We ran r2SCAN+rVV10 on one Ni atom on a perfect, vacancy-free 1T-ZrS₂ ML sheet (freestanding) (remark: this method missed its lab check) and found that its binding energy at the most stable site, relative to the free atom (positive = bound) is 4.50 eV, its transition-state energy for penetration relative to the free atom is -1.96 eV, its energy at the most stable site relative to bulk Ni is 0.34 eV and its E_f of the penetration transition state (μ_Ni = bulk Ni) is 2.89 eV. When the Si-P complex formed by replacing two Cu atoms with one Si and one P in Cu (Fm3̄m, cubic) (3.70 Å pair in a 108-site cell, parent sites 3.57 Å apart, 4 host atoms common to both first shells) is calculated with DFT-r2SCAN (remark: this method missed its lab check on indium's pairs in Cu and Ag; may not be converged with the k-mesh), the E_bind (> 0 attractive, < 0 repulsive) is -0.014 eV. When a single Mn adatom on free-standing monolayer h-BN with an H-terminated six-atom ring vacancy (6 rim atoms, one H each) is calculated with rev-vdW-DF2 on r2SCAN+rVV10 geometries (remark: the same calculation in r2SCAN+rVV10 missed its lab check), the binding energy at the most stable site, relative to the free atom (positive = bound) is 0.15 eV, the transition-state energy for penetration relative to the free atom is 1.08 eV, the most favorable site energy, adatom on the perfect sheet as reference is 0.01 eV and the transition-state energy for passing through the sheet, relative to an adatom on the pristine sheet is 1.24 eV. When isolated Sc atom on suspended pristine bilayer SiO₂ (hexagonal) is calculated with RPBE on r2SCAN+rVV10 geometries (remark: the same calculation in r2SCAN+rVV10 missed its lab check), the binding energy at the most stable site, relative to the free atom (positive = bound) is -0.44 eV and the transition-state energy for penetration relative to the free atom is 1.61 eV. When the Al-Al pair (Al on Ru's site) in Ru (P63/mmc) (96-site supercell, 2.74 Å apart, on lattice sites 2.65 Å apart, sharing 4 host neighbours) is calculated with DFT-r2SCAN (remark: this method missed its lab check on indium's pairs in Cu and Ag; the interaction reaches far, so further shells and periodic images may matter), the E_bind (> 0 attractive, < 0 repulsive) is 0.079 eV. When one Ga atom on a suspended graphene membrane with two adjacent carbon atoms missing is calculated with r2SCAN+rVV10 (remark: this method missed its lab check), the binding energy at the most stable site, relative to the free atom (positive = bound) is 4.71 eV, the transition-state energy for penetration relative to the free atom is -1.71 eV, the energy at the most stable site relative to bulk Ga is -1.68 eV, the E_f of the penetration transition state (μ_Ga = bulk Ga) is 1.32 eV, the most favorable site energy, adatom on the perfect sheet as reference is -3.73 eV and the transition-state energy for passing through the sheet, relative to an adatom on the pristine sheet is -0.73 eV. When one Au atom on a suspended 1H-MoS₂ monolayer having a single upper-face S vacancy, with 6% biaxial tensile strain is calculated with r2SCAN+rVV10 (remark: this method missed its lab check), the binding energy at the most stable site, relative to the free atom (positive = bound) is 3.92 eV, the energy at the most stable site relative to bulk Au is -0.10 eV and the most favorable site energy, adatom on the perfect sheet as reference is -2.81 eV. When one Li atom on free-standing monolayer 1T-SnS2 with one S vacancy in the upper face is calculated with r2SCAN+rVV10 (remark: this method missed its lab check), the binding energy at the most stable site, relative to the free atom (positive = bound) is 3.25 eV, the transition-state energy for penetration relative to the free atom is -1.15 eV, the energy at the most stable site relative to bulk Li is -1.63 eV, the E_f of the penetration transition state (μ_Li = bulk Li) is 0.47 eV, the most favorable site energy, adatom on the perfect sheet as reference is -0.49 eV and the transition-state energy for passing through the sheet, relative to an adatom on the pristine sheet is 1.61 eV. When one Cu atom on free-standing monolayer 1H-WS2 with two S vacancies, one in each face and as close as they can be is calculated with RPBE on r2SCAN+rVV10 geometries (remark: the same calculation in r2SCAN+rVV10 missed its lab check), the binding energy at the most stable site, relative to the free atom (positive = bound) is 1.89 eV, the transition-state energy for penetration relative to the free atom is 2.05 eV, the most favorable site energy, adatom on the perfect sheet as reference is -1.35 eV and the transition-state energy for passing through the sheet, relative to an adatom on the pristine sheet is 2.58 eV. We ran HSE06+rVV10 on r2SCAN+rVV10 geometries on single Li atom on freestanding pristine monolayer GaSe (remark: the same calculation in r2SCAN+rVV10 missed its lab check; may not be converged) and found that its binding energy at the most stable site, relative to the free atom (positive = bound) is 0.92 eV and its transition-state energy for penetration relative to the free atom is -0.01 eV. When isolated Pd atom on defective free-standing ML 1T-SnS₂ (one V_S, upper S sublayer) is calculated with RPBE on r2SCAN+rVV10 geometries (remark: the same calculation in r2SCAN+rVV10 missed its lab check), the binding energy at the most stable site, relative to the free atom (positive = bound) is 3.23 eV, the transition-state energy for penetration relative to the free atom is -1.70 eV, the most favorable site energy, adatom on the perfect sheet as reference is -0.85 eV and the transition-state energy for passing through the sheet, relative to an adatom on the pristine sheet is 0.68 eV. We ran r2SCAN+rVV10 on one Al atom on free-standing monolayer 1H-MoSe2 with O in place of one Se of the upper face (remark: this method missed its lab check) and found that its binding energy at the most stable site, relative to the free atom (positive = bound) is 2.36 eV, its transition-state energy for penetration relative to the free atom is 0.52 eV, its energy at the most stable site relative to bulk Al is 1.37 eV, its E_f of the penetration transition state (μ_Al = bulk Al) is 4.25 eV, its most favorable site energy, adatom on the perfect sheet as reference is -1.00 eV and its transition-state energy for passing through the sheet, relative to an adatom on the pristine sheet is 1.88 eV. We ran RPBE on r2SCAN+rVV10 geometries on a lone tantalum (Ta) atom on free-standing monolayer h-BN with an isolated B vacancy, lattice stretched 6% in both in-plane directions (remark: the same calculation in r2SCAN+rVV10 missed its lab check) and found that its binding energy at the most stable site, relative to the free atom (positive = bound) is 11.45 eV and its transition-state energy for penetration relative to the free atom is -11.36 eV. We ran RPBE on r2SCAN+rVV10 geometries on single Pd atom on freestanding monolayer 1H-WSe₂ with an O_Se substitutional defect in the upper face (remark: the same calculation in r2SCAN+rVV10 missed its lab check) and found that its binding energy at the most stable site, relative to the free atom (positive = bound) is 1.19 eV, its transition-state energy for penetration relative to the free atom is 2.83 eV, its most favorable site energy, adatom on the perfect sheet as reference is -0.03 eV and its transition-state energy for passing through the sheet, relative to an adatom on the pristine sheet is 4.00 eV. When single W atom on defective monolayer h-BN (free-standing, single N vacancy) is calculated with HSE06+rVV10 on r2SCAN+rVV10 geometries (remark: the same calculation in r2SCAN+rVV10 missed its lab check), the binding energy at the most stable site, relative to the free atom (positive = bound) is 4.73 eV, the transition-state energy for penetration relative to the free atom is -1.98 eV, the most favorable site energy, adatom on the perfect sheet as reference is -4.40 eV and the transition-state energy for passing through the sheet, relative to an adatom on the pristine sheet is -1.65 eV. When single Rh atom on freestanding GaSe monolayer with one Se vacancy in the top Se layer is calculated with RPBE on r2SCAN+rVV10 geometries (remark: the same calculation in r2SCAN+rVV10 missed its lab check), the binding energy at the most stable site, relative to the free atom (positive = bound) is 5.62 eV, the transition-state energy for penetration relative to the free atom is -2.19 eV, the most favorable site energy, adatom on the perfect sheet as reference is -3.41 eV and the transition-state energy for passing through the sheet, relative to an adatom on the pristine sheet is 0.02 eV. When the defect pair of interstitial hydrogen and off-center fluorine substituting for aluminum in Al (Fm3̄m, cubic) (supercell of 108 sites, d(F–H) = 2.56 Å, no host neighbors in common, CN(F–Al) = 3, CN(H–Al) = 3) is calculated with DFT-r2SCAN (remark: not checked against measurements; may include binding to the vacancy beside F; the interaction reaches far, so further shells and periodic images may matter), the E_bind (> 0 attractive, < 0 repulsive) is 0.468 eV. We ran r2SCAN+rVV10 on one Hf atom on a perfect, vacancy-free 1T-SnS₂ ML sheet (freestanding) (remark: this method missed its lab check; may not be converged) and found that its binding energy at the most stable site, relative to the free atom (positive = bound) is 9.10 eV, its transition-state energy for penetration relative to the free atom is -5.17 eV, its energy at the most stable site relative to bulk Hf is -2.41 eV and its E_f of the penetration transition state (μ_Hf = bulk Hf) is 1.52 eV. When isolated Bi atom on defective free-standing ML 1T-ZrS₂ (one V_S, upper S sublayer) is calculated with RPBE on r2SCAN+rVV10 geometries (remark: the same calculation in r2SCAN+rVV10 missed its lab check; may not be converged), the binding energy at the most stable site, relative to the free atom (positive = bound) is 1.67 eV, the transition-state energy for penetration relative to the free atom is 1.70 eV, the most favorable site energy, adatom on the perfect sheet as reference is -1.38 eV and the transition-state energy for passing through the sheet, relative to an adatom on the pristine sheet is 1.99 eV. We ran HSE06+rVV10 on r2SCAN+rVV10 geometries on one silver atom on free-standing graphene with a six-atom hole (one ring) whose 6 rim atoms each carry one hydrogen atom (remark: the same calculation in r2SCAN+rVV10 missed its lab check) and found that its binding energy at the most stable site, relative to the free atom (positive = bound) is 0.29 eV, its transition-state energy for penetration relative to the free atom is 1.27 eV, its most favorable site energy, adatom on the perfect sheet as reference is -0.12 eV and its transition-state energy for passing through the sheet, relative to an adatom on the pristine sheet is 1.44 eV. When Cr single atom on suspended monolayer h-BN containing a four-atom vacancy cluster (B + 3 nearest neighbours) is calculated with HSE06+rVV10 on r2SCAN+rVV10 geometries (remark: the same calculation in r2SCAN+rVV10 missed its lab check), the binding energy at the most stable site, relative to the free atom (positive = bound) is 1.33 eV and the most favorable site energy, adatom on the perfect sheet as reference is -1.14 eV. When single V atom on freestanding single-vacancy (SV) graphene, one C atom removed is calculated with r2SCAN+rVV10 (remark: this method missed its lab check), the binding energy at the most stable site, relative to the free atom (positive = bound) is 7.03 eV, the transition-state energy for penetration relative to the free atom is -3.87 eV, the energy at the most stable site relative to bulk V is -2.12 eV, the E_f of the penetration transition state (μ_V = bulk V) is 1.04 eV, the most favorable site energy, adatom on the perfect sheet as reference is -5.95 eV and the transition-state energy for passing through the sheet, relative to an adatom on the pristine sheet is -2.79 eV. When one Co atom on free-standing monolayer 1T-TiS2 with two S vacancies, one in each face and as close as they can be is calculated with HSE06+rVV10 on r2SCAN+rVV10 geometries (remark: the same calculation in r2SCAN+rVV10 missed its lab check; includes a lasting relaxation of the sheet; the empty opening is metastable), the binding energy at the most stable site, relative to the free atom (positive = bound) is 3.32 eV, the transition-state energy for penetration relative to the free atom is -2.46 eV, the most favorable site energy, adatom on the perfect sheet as reference is -0.11 eV and the transition-state energy for passing through the sheet, relative to an adatom on the pristine sheet is 0.76 eV. We ran r2SCAN+rVV10 on rev-vdW-DF2 geometries on one Na atom on free-standing monolayer 1H-NbS2 with one S vacancy in the upper face (remark: this method missed its lab check; noisy, as this method makes the sheet falsely magnetic; a site away from the opening is lower) and found that its binding energy at the most stable site, relative to the free atom (positive = bound) is 3.04 eV and its most favorable site energy, adatom on the perfect sheet as reference is 0.19 eV. When one Au atom on free-standing graphene with a single C vacancy under 2% biaxial tensile strain is calculated with r2SCAN+rVV10 (remark: this method missed its lab check), the binding energy at the most stable site, relative to the free atom (positive = bound) is 3.22 eV, the transition-state energy for penetration relative to the free atom is -1.25 eV, the energy at the most stable site relative to bulk Au is 0.59 eV, the E_f of the penetration transition state (μ_Au = bulk Au) is 2.56 eV, the most favorable site energy, adatom on the perfect sheet as reference is -2.68 eV and the transition-state energy for passing through the sheet, relative to an adatom on the pristine sheet is -0.71 eV. We ran RPBE on r2SCAN+rVV10 geometries on one Sc atom on defect-free freestanding single-layer 1H-MoSe₂ (remark: the same calculation in r2SCAN+rVV10 missed its lab check; a lower state that displaces an atom of the sheet isn't counted) and found that its binding energy at the most stable site, relative to the free atom (positive = bound) is 1.30 eV. We ran rev-vdW-DF2 on r2SCAN+rVV10 geometries on one Ni atom on free-standing graphene with a divacancy whose 4 rim atoms are alternately substituted by N and O (remark: the same calculation in r2SCAN+rVV10 missed its lab check) and found that its binding energy at the most stable site, relative to the free atom (positive = bound) is 4.09 eV and its most favorable site energy, adatom on the perfect sheet as reference is -2.58 eV. We ran HSE06+rVV10 on r2SCAN+rVV10 geometries on one Mo atom on free-standing pristine monolayer 1H-WSe₂, at 2% biaxial tension (remark: the same calculation in r2SCAN+rVV10 missed its lab check) and found that its binding energy at the most stable site, relative to the free atom (positive = bound) is 2.58 eV. When one Co atom on free-standing monolayer 1H-MoTe2 with two Te vacancies, one in each face and as close as they can be is calculated with HSE06+rVV10 on r2SCAN+rVV10 geometries (remark: the same calculation in r2SCAN+rVV10 missed its lab check), the binding energy at the most stable site, relative to the free atom (positive = bound) is 3.20 eV, the transition-state energy for penetration relative to the free atom is -2.31 eV, the most favorable site energy, adatom on the perfect sheet as reference is -1.96 eV and the transition-state energy for passing through the sheet, relative to an adatom on the pristine sheet is -1.07 eV. We ran RPBE on r2SCAN+rVV10 geometries on Pt adatom on free-standing 1H-WSe₂ monolayer with a WSe_3 vacancy cut from the upper face, one W removed with three of its Se neighbours (remark: the same calculation in r2SCAN+rVV10 missed its lab check) and found that its binding energy at the most stable site, relative to the free atom (positive = bound) is 5.69 eV and its most favorable site energy, adatom on the perfect sheet as reference is -3.96 eV. When single Sr atom on defective monolayer h-BN (free-standing, single B vacancy) is calculated with HSE06+rVV10 on r2SCAN+rVV10 geometries (remark: the same calculation in r2SCAN+rVV10 missed its lab check), the binding energy at the most stable site, relative to the free atom (positive = bound) is 6.76 eV, the transition-state energy for penetration relative to the free atom is -1.96 eV, the most favorable site energy, adatom on the perfect sheet as reference is -6.52 eV and the transition-state energy for passing through the sheet, relative to an adatom on the pristine sheet is -1.73 eV. We ran rev-vdW-DF2 on r2SCAN+rVV10 geometries on one Nb adatom on free-standing monolayer 1H-MoS₂ with a 21.8° pentagon-heptagon tilt boundary containing S-S bonds (remark: the same calculation in r2SCAN+rVV10 missed its lab check) and found that its binding energy at the most stable site, relative to the free atom (positive = bound) is 8.99 eV and its most favorable site energy, adatom on the perfect sheet as reference is -6.02 eV.